Relaxed structures from a DFT study of one N2 molecule in amorphous InGaZnO4

They can include metastable forms, forms that only their symmetry keeps from distorting, and reference structures, such as a clean host or a free molecule. Many lattices were held, and may come from another functional. Learned potentials proposed many of the starting structures, and made any amorphous part.

A cell of the film with one added N2 (15 Ga, 15 In, 2 N, 60 O and 15 Zn atoms), relaxed in r2SCAN+rVV10:
107
Lattice="10.9419 -0.1545 -0.3054 -0.1543 10.8275 0.1585 -0.3011 0.157 10.7519" pbc="T T T"
Zn 6.955 0.828 -0.091
O 7.438 9.794 0.028
In 5.359 5.463 0.108
O 1.9 9.355 0.286
O 0.347 3.441 0.592
Zn 5.605 8.627 0.604
In 10.173 1.303 0.844
O 2.018 5.773 0.842
O 8.749 7.331 0.952
Ga 2.883 10.768 1
O 2.962 1.881 1.21
O 4.374 7.08 1.201
O 4.597 10.232 1.285
O 6.334 1.789 1.43
N 0.347 7.527 1.37
Ga 4.725 2.723 1.45
Ga 8.397 9.104 1.54
O 9.122 3.091 1.617
O 9.849 10.226 1.683
O 4.904 4.498 2.18
N 0.64 8.079 2.292
O 6.733 8.93 2.427
In 0.111 4.037 2.605
In 3.206 5.867 2.587
Ga 9.001 6.59 2.661
In 5.829 -0.016 2.806
Zn 7.756 2.427 2.754
O 2.05 10.52 2.825
O 7.295 6.238 3.139
O 0.217 1.837 3.183
In 2.405 1.782 3.241
O 10.263 5.469 3.321
O 4.521 1.666 3.366
O 2.105 4.064 3.383
O 9.412 8.272 3.388
O 7.708 0.58 3.476
Ga 5.975 4.979 3.681
In 0.053 9.994 3.698
Ga 6.425 7.839 3.89
Zn 2.931 9.094 3.922
O 2.514 7.229 3.962
O 6.921 3.494 4.114
O 5.126 6.56 4.203
O 4.868 9.377 4.436
In 10.755 1.838 4.998
In 5.467 2.343 5.101
O 4.506 4.204 5.118
O 9.772 10.516 5.128
Ga 8.165 0.431 5.297
O 2.05 1.9 5.294
Zn 10.279 5.614 5.296
Zn 9.34 8.557 5.341
O 1.461 9.575 5.326
O 8.786 2.22 5.42
Zn 3.802 6.818 5.507
O 7.418 8.136 5.481
In 2.419 4.04 5.563
O 6.274 0.512 5.773
O 0.264 4.062 5.886
O 8.395 5.34 6.012
O 10.471 7.303 6.301
Ga 4.946 9.761 6.291
Ga 8.187 3.591 6.492
O 2.313 5.951 6.507
In 1.875 0.312 6.686
Ga 7.4 6.735 6.713
O 3.749 8.256 6.837
In 1.577 7.962 6.906
O 3.939 0.198 6.98
O 6.47 3.072 6.998
Zn 5.113 4.524 7.072
O 5.71 6.295 7.244
O 8.346 0.226 7.365
O 0.298 1.573 7.37
O 3.496 3.558 7.527
Zn 6.668 1.2 7.651
O 5.992 9.171 7.749
Zn 0.174 3.546 7.77
O 9.237 3.328 8.042
O 1.334 9.643 8.213
Zn 2.634 5.228 8.324
O 8.2 7.286 8.31
Zn 9.661 1.286 8.365
Zn 10.18 7.318 8.408
Ga 4.95 7.686 8.429
In 7.781 9.403 8.832
Zn 4.058 2.532 9.047
Ga 3.917 10.653 8.976
O 5.476 1.075 9.103
O 1.05 6.866 9.075
O 1.31 4.083 9.176
O 3.822 6.355 9.252
O 9.808 9.073 9.276
O 2.828 0.949 9.634
O 4.022 8.975 9.611
Ga 0.426 10.151 9.764
O 9.639 5.635 9.916
O 8.402 1.686 10.036
O 6.153 7.456 10.038
Ga 7.876 6.622 10.13
O 0.113 1.057 10.158
In 8.645 3.755 10.155
Zn 1.544 2.494 10.336
O 7.024 4.987 10.391
Ga 0.506 5.33 10.359
O 4.301 3.685 10.517
In 2.516 7.67 10.481

A cell of the film with one added N2 (15 Ga, 15 In, 2 N, 60 O and 15 Zn atoms), relaxed in r2SCAN+rVV10:
107
Lattice="10.9419 -0.1545 -0.3054 -0.1543 10.8275 0.1585 -0.3011 0.157 10.7519" pbc="T T T"
Zn 6.965 0.762 0.049
N 9.651 7.611 0.092
In 5.501 5.521 0.266
O 7.562 9.752 0.341
O 1.762 9.365 0.448
O 0.328 3.541 0.55
Zn 5.69 8.624 0.696
Ga 3.182 -0.005 0.766
O 1.672 6.026 0.847
N 10.481 7.491 0.829
In 10.232 1.338 0.873
O 7.787 5.989 1.076
O 3.017 1.954 1.183
O 4.312 7.105 1.182
O 4.744 10.334 1.238
O 6.34 1.841 1.527
Ga 4.752 2.811 1.52
O 9.046 3.049 1.534
O 10.018 10.231 1.704
O 4.86 4.58 2.202
Ga 8.313 9.609 2.275
In 0.692 9.18 2.396
In 0.013 4.201 2.533
O 6.589 8.806 2.535
In 3.023 6.09 2.56
Ga 8.504 6.447 2.718
Zn 7.753 2.513 2.838
O 2.247 10.584 2.764
In 5.737 0.078 2.901
O 0.269 2.096 3.114
O 7.851 0.291 3.241
In 2.373 1.802 3.193
O 9.283 8.171 3.154
O 2.034 4.328 3.333
O 9.951 5.454 3.317
O 1.867 7.742 3.27
O 4.489 1.77 3.465
Ga 5.709 4.956 3.825
O 7.047 6.286 3.852
Ga 5.989 7.896 4.012
O 4.533 6.671 4.077
O 6.779 3.465 4.173
Zn 2.886 9.122 4.17
O 4.729 9.467 4.439
Zn 10.343 8.791 4.867
O 9.793 10.572 5.116
In -0.141 1.89 5.221
O 8.789 2.194 5.189
O 4.446 4.317 5.159
Ga 8.226 0.343 5.267
O 2.126 1.958 5.27
In 5.304 2.396 5.344
Zn 10.23 5.621 5.25
In 2.356 4.118 5.449
O 1.472 9.483 5.489
O 6.363 0.493 5.608
O 6.789 8.345 5.678
O 0.247 4.051 5.848
Zn 4.261 6.391 5.984
O 10.614 7.341 6.127
O 8.456 5.372 6.153
Ga 8.238 3.548 6.347
Ga 5.213 9.666 6.299
O 2.422 5.91 6.553
Ga 7.398 6.834 6.613
In 2.013 0.302 6.667
O 4.089 0.201 6.918
O 3.929 8.196 6.883
O 6.578 3 6.994
In 1.752 7.892 7.02
O 0.395 1.52 7.331
O 5.756 6.239 7.287
O 8.353 0.18 7.353
O 3.877 3.496 7.647
Zn 6.754 1.174 7.681
Zn 0.207 3.496 7.725
O 9.264 3.179 7.927
Zn 5.628 4.399 8.009
Zn 10.155 7.585 8.092
O 5.891 9.441 8.09
O 8.197 7.419 8.237
Zn 9.725 1.197 8.31
Zn 2.867 5.032 8.332
O 1.555 9.638 8.277
Ga 4.953 7.714 8.533
Ga 4.145 10.573 8.907
O 0.916 6.965 9.025
O 9.909 9.32 9.046
In 7.801 9.474 9.038
O 1.339 4.135 9.122
O 5.579 1.093 9.175
Zn 4.074 2.429 9.229
O 3.826 6.337 9.307
O 6.803 4.769 9.574
O 2.93 0.804 9.652
O 3.97 8.958 9.729
Ga 0.583 10.294 9.699
O 9.487 5.489 9.766
Ga 7.77 6.399 9.904
O 8.436 1.558 10.038
In 8.543 3.631 10.046
O 6.195 7.471 10.003
O 0.218 1.151 10.169
Ga 0.403 5.399 10.221
Zn 1.539 2.645 10.42
In 2.457 7.663 10.451
O 4.351 3.757 10.573

A cell of the film (15 Ga, 15 In, 60 O and 15 Zn atoms), relaxed in r2SCAN+rVV10:
105
Lattice="10.9419 -0.1545 -0.3054 -0.1543 10.8275 0.1585 -0.3011 0.157 10.7519" pbc="T T T"
Zn 6.941 0.797 -0.029
O 7.39 9.737 0.072
In 5.28 5.461 0.154
O 0.285 3.522 0.532
O 1.7 9.279 0.467
Zn 5.566 8.618 0.671
In 10.14 1.255 0.948
O 1.602 6.043 0.927
O 8.662 7.188 0.97
Ga 2.927 10.764 0.976
O 2.957 1.903 1.214
O 4.24 7.08 1.174
O 4.635 10.26 1.312
O 6.307 1.834 1.447
O 9.93 10.048 1.423
Ga 4.697 2.757 1.503
O 9.042 3.129 1.56
Ga 8.382 9.028 1.557
O 4.862 4.554 2.129
In 0.554 8.947 2.357
In 0.084 4.145 2.525
O 6.722 8.929 2.472
In 3.022 6.059 2.596
Ga 8.852 6.546 2.743
Zn 7.731 2.514 2.812
O 2.066 10.509 2.756
In 5.829 0.075 2.851
O 0.227 2.033 3.108
In 2.353 1.705 3.228
O 9.668 8.187 3.206
O 2.079 4.254 3.339
O 1.913 7.698 3.303
O 7.753 0.614 3.422
O 4.489 1.754 3.438
O 10.075 5.37 3.377
O 7.139 6.317 3.368
Ga 5.772 5.009 3.713
Ga 6.135 7.907 3.911
O 4.697 6.654 4.04
O 6.822 3.556 4.132
Zn 2.883 9.17 4.115
O 4.778 9.452 4.406
Zn 10.373 8.871 4.957
O 4.477 4.335 5.101
O 9.772 10.636 5.214
Ga 8.19 0.451 5.269
In -0.167 1.928 5.258
O 2.077 1.914 5.284
In 5.406 2.457 5.264
Zn 10.308 5.635 5.315
O 8.807 2.28 5.352
In 2.414 4.058 5.466
O 1.492 9.477 5.506
O 6.885 8.238 5.594
O 6.303 0.534 5.754
O 0.299 4.059 5.893
Zn 4.301 6.373 5.943
O 8.45 5.41 6.099
O 10.607 7.353 6.204
Ga 5.118 9.673 6.289
Ga 8.272 3.62 6.478
O 2.432 5.912 6.48
In 1.922 0.275 6.714
Ga 7.397 6.823 6.661
O 3.919 8.152 6.855
O 3.988 0.115 6.958
In 1.754 7.884 7.008
O 6.586 3.074 7.053
O 5.756 6.213 7.341
O 8.36 0.276 7.4
O 0.381 1.557 7.395
O 3.848 3.529 7.617
Zn 6.689 1.201 7.674
Zn 0.246 3.517 7.759
O 9.305 3.295 8.041
O 5.903 9.329 8.01
Zn 5.623 4.405 8.107
Zn 10.161 7.484 8.203
Zn 2.778 5.054 8.264
O 8.163 7.397 8.282
O 1.44 9.6 8.315
Zn 9.712 1.287 8.376
Ga 4.953 7.69 8.53
In 7.825 9.495 8.878
Ga 4.053 10.556 8.935
O 0.955 6.876 9.018
O 5.495 1.073 9.137
Zn 3.953 2.389 9.152
O 1.355 4.12 9.184
O 9.85 9.135 9.234
O 3.757 6.334 9.257
O 2.861 0.763 9.691
O 3.946 8.924 9.71
O 6.842 4.861 9.834
Ga 0.462 10.221 9.761
O 9.501 5.601 9.879
Ga 7.836 6.561 10.023
O 8.415 1.609 10.082
In 8.602 3.69 10.128
O 6.103 7.359 10.133
O 0.156 1.103 10.214
Ga 0.4 5.393 10.279
Zn 1.485 2.587 10.441
O 4.252 3.677 10.525
In 2.393 7.652 10.455

A cell of the film with one added N2 (15 Ga, 15 In, 2 N, 60 O and 15 Zn atoms), relaxed in r2SCAN+rVV10:
107
Lattice="10.7623 0.0658 0.0979 0.0632 10.8061 0.1781 0.0955 0.1814 10.9394" pbc="T T T"
In 1.472 4.681 0.132
In 10.019 1.886 0.276
Ga 6.165 9.477 0.281
O 7.642 8.431 0.404
O 2.854 10.622 0.389
O 3.559 2.428 0.497
O 8.611 0.397 0.774
O 6.4 2.441 0.885
In 3.759 6.716 0.948
O 0.079 6.183 0.973
O 0.073 8.886 0.996
Ga 4.103 0.782 1.118
Ga 9.383 5.023 1.333
O 10.633 3.573 1.413
Zn 7.355 6.867 1.359
O 5.737 5.785 1.57
O 5.703 10.69 1.579
O 2.8 4.865 1.73
O 0.196 0.86 1.939
In 1.649 10.015 1.998
O 2.596 8.063 2.186
Zn 3.381 3.041 2.482
O 8.155 3.929 2.508
Ga 6.844 2.636 2.64
O 8.796 6.412 2.618
O 3.198 0.994 2.731
Zn 10.529 7.54 2.694
N 5.177 8.27 2.869
In 9.18 10.729 2.962
O 7.651 9.331 3.315
In 0.067 2.53 3.355
O 5.217 3.21 3.407
Zn 5.33 5.231 3.368
N 5.727 7.482 3.441
Zn 1.963 5.187 3.515
Zn 6.177 10.533 3.505
O 7.398 1.227 3.675
O 1.931 3.263 3.938
Ga 8.453 5.172 3.983
O 0.908 6.668 4.125
Zn 2.608 7.894 4.107
O 10.082 9.022 4.089
O 3.701 5.806 4.159
O 1.745 9.912 4.246
Ga 3.161 0.184 4.38
O 10.004 0.976 4.54
O 9.945 4.229 4.528
O 4.758 10.026 4.619
O 6.793 5.011 4.834
Ga 8.24 8.652 4.927
Zn 5.646 3.423 5.339
O 8.865 6.835 5.311
Ga 0.135 10.09 5.358
Zn 8.155 1.138 5.572
O 6.576 8.092 5.731
Zn 2.396 2.852 5.824
Ga 10.683 6.855 5.775
O 3.468 7.97 5.825
O 3.21 1.117 5.906
Zn 3.887 5.888 6.002
Ga 5.037 9.037 6.205
O 8.765 9.952 6.231
Zn 9.878 3.987 6.425
O 4.095 3.615 6.525
O 6.58 2.278 6.571
In 7.157 6.28 6.57
O 0.538 8.279 6.6
O 9.018 2.299 6.922
O 0.899 3.101 7.035
O 6.058 10.436 6.964
O 0.628 10.732 7.053
In 4.841 1.284 7.23
O 10.611 5.689 7.185
O 5.268 6.047 7.394
O 2.579 5.753 7.539
O 8.17 4.817 7.696
In 2.453 7.814 7.692
In 10.525 1.53 8.107
Ga 7.628 3.05 8.063
Ga 1.203 4.607 8.101
O 4.309 8.779 8.119
In 7.673 9.767 8.094
Ga 10.835 9.354 8.301
O 7.543 7.602 8.411
In 4.332 4.435 8.479
O 3.713 0.976 8.872
O 6.068 3.325 9.113
In 9.234 6.086 9.064
In 5.553 7.396 9.09
O 9.485 10.414 9.076
O 1.675 9.083 9.216
O 2.526 3.768 9.358
O 10.229 7.867 9.475
O 8.73 2.43 9.566
Zn 3.496 9.898 9.642
O 10.824 4.789 9.67
O 6.629 10.706 9.735
O 0.84 1.531 9.792
Ga 2.636 1.945 9.98
O 4.866 5.708 10.113
O 2.355 6.778 10.368
Zn 7.268 1.427 10.505
Ga 0.839 7.795 10.678
O 4.86 8.511 10.79
O 8.21 5.53 10.901
Zn 9.313 9.671 10.94
In 6.328 4.465 10.956

A cell of the film with one added N2 (15 Ga, 15 In, 2 N, 60 O and 15 Zn atoms), relaxed in r2SCAN+rVV10:
107
Lattice="10.7623 0.0658 0.0979 0.0632 10.8061 0.1781 0.0955 0.1814 10.9394" pbc="T T T"
In 1.631 4.746 0.199
Ga 6.139 9.304 0.228
O 2.987 10.765 0.247
In 9.925 2.056 0.344
O 7.673 8.321 0.317
O 3.368 2.54 0.542
O 8.647 0.335 0.715
O 6.135 2.121 0.815
O 0.192 9.083 0.873
Ga 4.295 0.975 1.029
O 0.204 6.424 1.021
Ga 9.546 5.3 1.193
In 3.706 7.051 1.226
O 10.643 3.764 1.444
O 5.574 10.436 1.539
N 5.309 4.523 1.69
O 0.115 1 1.94
O 2.826 5.092 1.858
In 1.698 10.31 1.883
Zn 7.42 7.397 1.981
N 6.176 5.107 2.09
O 5.447 7.461 2.348
O 2.35 8.264 2.329
Zn 3.354 3.088 2.505
O 3.153 0.892 2.559
Ga 6.652 2.197 2.645
O 8.149 3.287 2.594
Zn 0.247 7.644 2.605
O 8.744 6.134 2.654
In 9.134 10.686 2.897
O 7.709 8.969 3.177
Zn 6.044 9.936 3.347
O 5.057 2.658 3.438
In 10.723 2.687 3.449
O 7.251 0.722 3.579
Zn 2.195 5.233 3.708
Ga 8.284 4.738 3.789
O 1.89 3.269 3.95
O 10.128 9.066 4.017
Zn 5.462 6.702 4.092
Ga 3.239 0.275 4.269
O 4.073 5.36 4.344
O 1.046 6.667 4.254
Zn 2.503 8.252 4.267
O 1.698 10.108 4.276
O 9.861 1.031 4.517
O 4.572 9.762 4.502
O 9.832 4.199 4.622
O 6.777 5.112 4.779
Ga 8.321 8.564 4.879
Zn 5.343 3.688 5.044
O 6.411 7.916 5.445
Ga 10.844 10.292 5.382
Zn 7.977 1.071 5.458
O 8.919 6.929 5.49
O 3.263 1.109 5.828
Zn 2.361 2.799 5.839
Ga 10.717 6.794 5.836
O 3.497 7.785 5.811
Zn 3.783 5.755 6.146
O 8.716 9.898 6.149
O 6.575 2.404 6.174
Ga 5.021 9.01 6.184
Zn 9.825 3.907 6.494
O 4.04 3.557 6.616
In 7.203 6.232 6.562
O 0.62 8.2 6.655
O 6.071 10.476 6.819
O 0.628 10.698 6.996
In 4.889 1.427 7.124
O 8.965 2.138 7.06
O 0.864 3.075 7.071
O 10.59 5.613 7.245
O 5.305 5.964 7.438
O 2.572 5.751 7.676
In 2.513 7.816 7.709
Ga 7.48 2.995 7.768
O 8.131 4.747 7.75
O 4.42 8.724 8.046
In 7.658 9.755 8.025
In 10.603 1.455 8.104
Ga 1.196 4.574 8.177
O 7.556 7.592 8.311
Ga 10.853 9.322 8.255
In 4.35 4.371 8.583
O 3.624 1.047 8.697
O 5.961 2.936 8.842
In 9.271 6.13 9.039
O 9.476 10.413 9.007
In 5.607 7.246 9.144
O 1.738 9.133 9.172
O 2.511 3.757 9.389
O 10.283 7.904 9.493
Zn 3.629 9.973 9.513
O 0.139 4.858 9.686
O 6.562 10.562 9.666
O 0.739 1.605 9.844
O 8.456 2.671 9.869
Ga 2.596 1.887 9.99
O 5.331 5.428 10.168
Zn 7.296 1.172 10.473
O 2.515 6.857 10.463
In 6.859 4.005 10.557
Ga 0.971 7.92 10.637
O 4.785 8.462 10.657
O 8.312 5.5 10.85
Zn 9.346 9.602 10.88

A cell of the film with one added N2 (15 Ga, 15 In, 2 N, 60 O and 15 Zn atoms), relaxed in r2SCAN+rVV10:
107
Lattice="10.7623 0.0658 0.0979 0.0632 10.8061 0.1781 0.0955 0.1814 10.9394" pbc="T T T"
In 1.704 4.688 0.171
O 3.066 2.459 0.518
O 2.864 10.393 0.548
In 6.561 4.781 0.61
O 8.589 0.906 0.734
O 6.216 2.752 0.798
O 7.713 9.176 0.902
O 0.203 6.174 0.987
O 10.768 8.934 0.991
Ga 3.845 0.881 1.105
In 3.813 6.884 1.148
O 5.531 0.201 1.248
O 10.779 3.621 1.517
Ga 9.529 5.082 1.506
O 2.965 4.958 1.818
O 0.195 0.768 1.88
O 5.903 6.364 1.97
In 1.524 9.919 2.039
Zn 7.309 7.763 2.226
O 2.475 8.026 2.317
Ga 6.788 2.649 2.544
O 7.931 4.138 2.481
Zn 3.473 3.156 2.578
O 8.856 6.494 2.675
Zn 10.67 7.524 2.734
O 3.293 1.182 2.838
In 9.115 10.785 2.827
In 0.277 2.394 3.228
Zn 6.092 10.56 3.278
O 5.273 3.393 3.4
O 7.571 9.309 3.411
O 7.349 1.201 3.506
Zn 2.057 5.222 3.593
Zn 5.469 5.464 3.632
O 1.984 3.308 4.045
O 10.058 9.059 3.986
Ga 8.466 5.213 4.059
O 3.763 6.008 4.236
O 0.928 6.627 4.218
Zn 2.684 7.893 4.219
O 4.675 9.761 4.209
O 9.983 4.166 4.262
O 1.767 9.993 4.282
Ga 3.259 0.163 4.371
O 9.991 0.961 4.461
O 6.864 4.952 4.996
Ga 8.306 8.57 4.955
Zn 5.624 3.267 5.318
Ga 0.126 10.08 5.29
Zn 8.191 1.122 5.417
O 8.922 6.777 5.406
O 6.542 7.84 5.37
O 3.625 1.124 5.845
Ga 5.128 8.93 5.827
Zn 2.635 2.755 5.859
Ga 10.754 6.672 5.908
O 3.487 8.105 5.942
Zn 10.303 3.676 6.043
Zn 3.825 5.764 6.103
O 8.716 9.933 6.188
O 6.654 2.042 6.367
O 4.188 3.779 6.532
O 0.491 8.215 6.543
O 9.117 2.349 6.719
In 7.089 6.292 6.671
O 5.938 10.208 6.849
O 1.085 2.92 7.019
O 0.555 10.635 7.027
O 10.457 5.311 7.135
O 2.219 5.896 7.212
In 5.021 1.098 7.501
O 5.135 6.104 7.538
In 2.45 7.865 7.746
Ga 7.649 2.949 7.812
Ga 1.339 4.497 8.016
O 7.758 4.811 8.001
In 7.603 9.786 8.028
In 10.46 1.423 8.061
Ga 10.707 9.177 8.225
O 7.317 7.746 8.261
O 4.122 8.828 8.474
In 4.731 4.319 8.619
O 5.986 2.687 8.807
O 3.495 0.968 8.855
In 9.402 5.604 9.025
O 9.425 10.248 9.057
O 2.76 3.905 9.201
In 5.428 7.427 9.2
O 10.376 7.445 9.218
O 1.464 9.07 9.247
O 8.719 2.296 9.257
O 0.31 4.426 9.6
O 6.542 10.831 9.579
Zn 3.204 9.963 9.709
O 0.722 1.573 9.774
Ga 2.478 2.115 9.802
O 5.137 5.603 10.298
Zn 7.074 1.723 10.381
O 2.473 6.833 10.441
N 7.691 7.025 10.497
Ga 0.796 7.741 10.602
O 8.684 4.734 10.898
N 8.595 7.565 10.892
In 9.972 2.616 10.96
O 5.127 8.447 11.033
Zn 9.408 10.158 11.009
Ga 6.215 9.903 11.15

A cell of the film with one added N2 (15 Ga, 15 In, 2 N, 60 O and 15 Zn atoms), relaxed in r2SCAN+rVV10:
107
Lattice="10.7623 0.0658 0.0979 0.0632 10.8061 0.1781 0.0955 0.1814 10.9394" pbc="T T T"
O 2.995 0.138 0.118
In 1.765 4.557 0.119
O 6.723 7.741 0.188
N 8.935 8.017 0.324
O 3.073 2.651 0.583
O 0.666 9.237 0.634
O 8.733 0.997 0.712
In 6.468 4.569 0.729
O 5.93 2.347 0.842
N 8.969 9.028 0.801
Ga 4.32 1.158 1.024
O 0.28 6.538 1.047
In 3.658 6.865 1.237
Ga 9.637 5.442 1.31
O 10.676 3.83 1.461
O 5.668 10.594 1.508
O 0.298 0.817 1.832
O 2.761 5.019 1.884
O 5.575 6.104 2.004
In 1.96 10.237 2.026
Zn 7.05 7.399 2.104
O 7.674 3.819 2.379
O 2.475 8.163 2.454
Ga 6.582 2.366 2.633
Zn 3.241 3.061 2.564
O 8.623 6.293 2.577
O 3.412 0.948 2.698
Zn 0.373 7.705 2.668
In 9.149 10.78 2.765
O 7.516 8.975 3.135
In 0.104 2.437 3.171
O 5.06 3.211 3.377
Zn 6.014 10.163 3.386
O 7.229 0.911 3.511
Zn 1.961 5.158 3.706
Zn 5.25 5.263 3.69
O 10.043 9.088 3.794
Ga 8.281 4.994 3.866
O 1.883 3.207 4.027
O 9.817 4.072 4.26
O 3.643 6.012 4.297
O 0.914 6.624 4.262
O 1.778 10.075 4.3
Ga 3.302 0.169 4.412
O 9.889 0.949 4.381
Zn 2.733 7.966 4.388
O 4.632 9.652 4.533
Ga 8.22 8.492 4.831
O 6.741 4.867 4.905
Zn 5.308 3.061 5.293
O 8.816 6.73 5.27
Ga 10.828 10.12 5.335
Zn 8.082 1.033 5.423
O 6.493 7.898 5.559
O 3.801 1.334 5.689
Zn 2.484 2.71 5.947
Ga 10.611 6.753 5.854
O 8.694 9.886 6.049
Zn 10.052 3.795 6.111
Zn 3.77 5.774 6.157
O 3.416 8.021 6.168
O 6.599 2.128 6.315
O 0.242 8.355 6.346
Ga 5.083 8.889 6.271
O 4.041 3.813 6.554
In 7.047 6.188 6.58
O 9.028 2.296 6.714
O 6.157 10.293 6.918
O 0.682 10.751 6.9
O 0.914 2.991 6.995
O 10.371 5.436 7.143
O 2.19 5.827 7.329
In 5.069 1.095 7.49
O 5.134 6.054 7.646
Ga 7.565 2.954 7.799
O 7.778 4.784 7.935
In 10.446 1.432 7.969
Ga 0.234 9.191 8.008
Ga 1.184 4.506 8.065
In 7.806 9.651 8.087
In 2.885 7.534 8.167
O 7.673 7.521 8.336
O 4.656 8.694 8.347
O 3.352 0.964 8.588
In 4.597 4.211 8.622
O 5.927 2.6 8.835
In 9.228 6.018 8.965
O 9.665 10.331 8.995
O 1.801 9.075 9.064
O 2.601 3.736 9.213
O 10.544 7.63 9.207
O 8.613 2.313 9.262
In 5.782 7.231 9.403
O 0.138 4.603 9.633
Zn 3.483 9.964 9.622
O 6.663 10.572 9.729
O 0.599 1.63 9.818
Ga 2.485 1.882 9.958
O 5.179 5.396 10.307
O 2.49 6.701 10.316
Zn 7.2 1.423 10.416
Ga 0.978 7.877 10.529
In 9.794 3.011 10.811
O 8.54 5.105 10.871
O 4.34 8.627 10.92
Zn 10.466 10.93 10.932
Ga 5.946 9.553 11.109

A cell of the film with one added N2 (15 Ga, 15 In, 2 N, 60 O and 15 Zn atoms), relaxed in r2SCAN+rVV10:
107
Lattice="11.1948 -0.2622 -0.1347 -0.2633 10.8024 -0.077 -0.1299 -0.0784 10.6733" pbc="T T T"
O 1.13 3.986 -0.004
O 5.079 0.6 0.059
O -0.079 10.007 0.065
O 10.215 1.843 0.172
O 7.879 10.21 0.176
O 7.163 2.774 0.335
O 3.909 3.077 0.32
O 3.763 6.36 0.34
O 9.493 7.61 0.262
Ga 0.114 7.413 0.627
Zn 8.413 1.294 0.727
Ga 3.187 8.121 0.65
Zn 6.3 9.051 0.716
Ga 9.475 9.405 0.674
Zn 2.733 4.752 0.835
Ga 5.528 6.128 0.801
Zn 8.281 6.277 0.841
Zn 0.46 1.006 0.985
In 10.513 3.91 1.059
In 3.464 1.115 1.357
O 1.617 8.008 1.556
O 4.605 8.774 1.615
O 6.762 7.317 1.729
O 5.61 4.662 1.845
O 8.593 4.748 1.948
O -0.163 6.144 1.985
Ga 7.188 3.526 2.088
O 9.751 9.936 2.433
O 8.521 1.965 2.578
N 6.673 10.616 2.584
O 2.951 10.464 2.737
O 0.936 1.248 2.845
O 2.516 4.774 2.791
O 11 3.339 2.994
Zn 10.264 1.353 3.24
O 3.376 2.346 3.212
In 1.522 6.689 3.289
N 7.307 10.062 3.317
O 6.157 2.735 3.446
Ga 1.581 3.123 3.436
Ga 4.213 9.108 3.421
Zn 1.159 10.236 3.488
In 4.596 4.179 3.615
Zn 9.81 5.4 3.568
Ga 6.91 7.092 3.579
O 8.748 7.208 3.829
Ga 9.754 8.765 3.864
O 0.37 8.577 4.123
O 3.135 7.76 4.171
O 6.223 5.603 4.405
Ga 3.821 1.034 4.496
O 5.728 8.213 4.461
O 4.817 10.546 4.497
In 7.81 2.261 4.631
O 8.87 4.247 4.891
O 0.435 5.881 4.92
O 9.876 1.592 5.176
O 2.276 0.115 5.316
O 1.3 3.092 5.313
O 3.679 4.845 5.385
Zn 10.526 3.411 5.491
O 9.454 9.624 5.468
In 4.288 6.91 5.786
Zn 0.487 7.645 5.934
O 7.585 0.598 5.964
O 4.077 2.023 6.034
In 6.036 9.741 6.026
In 7.405 5.192 6.075
O 6.671 3.183 6.26
In 1.724 4.87 6.42
Ga 2.561 9.738 6.56
Ga 9.537 0.482 6.68
In 2.078 1.777 6.787
O 10.031 7.01 6.766
O 2.338 6.761 6.905
Ga 9.014 8.485 6.866
O 4.181 8.905 6.863
In 4.694 3.787 7.029
O 7.19 8.232 7.036
O 5.442 5.825 7.2
O 1.021 9.035 7.336
Ga 6.974 1.759 7.483
O -0.138 4.308 7.49
O 0.26 1.281 7.859
O 8.782 1.855 7.925
O 2.718 3.542 7.93
O 8.031 5.506 7.982
O 6.26 0.127 8.103
O 2.961 0.224 8.051
O 9.186 9.924 8.054
In 10.092 5.673 8.351
Zn 6.452 6.916 8.495
Zn 1.875 7.534 8.556
O 5.894 2.939 8.671
In 10.487 2.589 8.893
Zn 7.41 9.789 8.864
In 4.339 10.007 8.967
In 0.778 10.417 8.973
Zn 7.48 4.154 9.413
O 5.867 8.566 9.515
O 0.431 6.829 9.599
Zn 2.287 2.822 9.662
O 2.698 8.872 9.726
O 9.449 4.273 9.854
O 6.659 5.79 10.172
Ga 5.357 2.296 10.321
O 1.886 1.067 10.478
